Compound & Symmetry & Theory & Remark & Energy of mixing from CaCuTeF and CaAgTeF in the P4/nmm structure [meV/atom] \\
\hline
Ca4Cu3AgTe4F4 & I-42m & HSE06 & doubtful: it includes the strain energy of another functional's geometry & 8.922 \\
Ca2CuAgTe2F2 & P-4m2 & PBEsol+D3 & doubtful: it includes the strain energy of another functional's geometry & 1.284 \\